Calculated properties

Co₃Rh [P6₃/mmc] was studied in HSE (remark: doubtful: the cells may be in different spin or electronic states, so their differences needn't come from the stated change), where its average DOS within approximately ±0.2 eV of the Fermi level equals 0.508 states/eV per atom, its degree of spin polarisation around EF equals -55.57 % and its highest spin magnetic moment among all atomic sites equals 2.152 μ_B.
Within HSEsol, a (100) film of In₂Te (approx. thickness 9 Å, Au instead of the outermost In) is found to have an average DOS within approximately ±0.2 eV of the Fermi level of 0.464 states/eV per atom.